Crystal; Space group; Functional; Energy of formation [eV per atom]
VFe3Si2; C2/m; DFT (r2SCAN); -0.3
VCo; Pm-3m; DFT (r2SCAN); -0.2
nordenskiöldine (CaSn(BO3)2); -; DFT (r2SCAN); -2.6
tetragonal CuBe2GaTe4; I-42m; HSE06+D3; -0.4
LiScO2; I41/amd; DFT (r2SCAN); -3.3
MgAl10O16; R3m; DFT (r2SCAN); -3.3
TiVP; Pnma; DFT (r2SCAN); -1.2
orthorhombic Nb4GaC2; Cmcm; DFT (r2SCAN); -0.6